I4/mmm Y2BiO2(103) on R3m BaTiO3(11-20)
functional: r2SCAN+rVV10 with HSE06 band edges
remark: this method failed a lab check: a barrier's change between two metals on one substrate
n-type SBH: 0.253 eV
p-type SBH: 3.41 eV